Calculated properties

Task: estimate the PBEsol result for SrPbAl2O6 (Fm-3m) (remark: doubtful: the cell and its end members may not have kept one structure).
Answer: E_mix (ref. SrAlO3 and PbAlO3, both Pm-3m) -6.385 meV/atom